DFT results

In₃Au₈La₃ [P1̄, triclinic] by v2-sregTM => N(E) within ~0.4 eV of EF 0.521 states/eV per atom
Co₂Sc₂Si [Immm, orthorhombic], (1 0 0) facet, 7.5 Å film by DFT (r2SCAN) => E_vac − EF 3.73 eV
Ni3InSnSe2 [R-3m], neutral Se vacancy, 28-atom cell by DFT (r2SCAN) => N(E) within ~0.4 eV of EF 0.555 states/eV per atom
MgAl2GeO6 [C2/c], (100) surface, 7.9 Å film by HISS => E_vac − E_VBM 9.24 eV
VTiW₂O₈ [P2/m, monoclinic], Vac_O⁰ center (next to 2 V and 1 W), 24-atom cell by HSE12s (remark: not the ground state; doubtful: the run may have ended in a false, metastable or unconverged electronic or spin state) => net magnetic moment of the simulation cell (spin only) 6.5 μB, largest local spin magnetic moment μ_spin 2.007 μB
Ga₃RuZr₂ [P6₃/mmc, hexagonal], (101̄0) facet, 13.5 Å film by hybrid DFT (HSE06) => E_vac − EF 3.67 eV
NiCs₂BrCl₅ [I4mm, tetragonal], Se_Br center, 1 in 4 by DFT (r2SCAN) (remark: doubtful: the moment doesn't fit the electron count, so bands are partly filled on this k-mesh) => net magnetic moment of the simulation cell (spin only) 1.712 μB, largest local spin magnetic moment μ_spin 0.761 μB
ZnLiFrPo₂ [I4̄m2, tetragonal], Bi_Po center, 1 in 10 by hybrid DFT (HSE06) => calculated largest energy gap near the Fermi level 0.774 eV, calculated HOMO-LUMO gap 0.774 eV, net magnetic moment of the simulation cell (spin only) 1 μB, largest local spin magnetic moment μ_spin 0.323 μB
3R beta-CuCNS [R3m] by LC-ωPBE => calculated largest energy gap near the Fermi level 8.399 eV, calculated HOMO-LUMO gap 8.399 eV; vs experiment: optical gap = 3.6 eV (β, p-type, absorption edge at 345 nm, diffuse reflectance)
Hf4Sb2AsP [P-3m1], (11-20) surface, 3.8 Å film by DFT (r2SCAN) => N(E) within ~0.2 eV of EF 0.516 states/eV per atom
PdPtGe [P63mc], (10-10) surface, 7.1 Å film by DFT (PBEsol) => E_surf 1.86 J m⁻²
Ga2GeO5 [Cmcm] by DFT (PBEsol) => formation energy -1.82 eV/atom
CV₂ [P3̄m1, trigonal], O_C center, 1 in 9 by r²SCAN+rVV10 => N(E) within ~0.4 eV of EF 0.518 states/eV per atom
MgZn3S2Te2 [Cm] by SevenNet-l3i5 (machine-learned potential) => mean atomic volume 25.8 Å^3/atom
antifluorite Mg₂Ge [Fm3̄m, cubic], (1 1 1) facet, 7.4 Å film by PBEsol+D3(BJ) (remark: doubtful: it includes the strain energy of another functional's geometry) => E_surf 0.91 J m⁻²
Co₅Mo [P6̄2m, hexagonal] by DFT (r2SCAN) (remark: doubtful) => mean atomic volume 11.3 Å^3/atom